Crystal  Space group  Case  Theory  Result
rhombohedral antimony telluride  -  La on the Sb site (LaSb)  hybrid DFT (HSE06)  distance from the La atom to its nearest neighbour, Te (charge 0) 3.17 Å; displacement of the La atom from the lattice site (charge 0) 0.02 Å
alpha-GeTe  R3m  La on Ge's site  hybrid DFT (HSE06)  distance from the La atom to its nearest neighbour, Te (charge +1) 3.15 Å; displacement of the La atom from the lattice site (charge +1) 0.35 Å
BiSbTe$_{3}$  P2/m, monoclinic  La on the Bi site (LaBi), an ordered alloy  DD-RSH-CAM  distance from the La atom to its nearest neighbour, Te (charge 0) 3.19 Å; displacement of the La atom from the lattice site (charge 0) 0.05 Å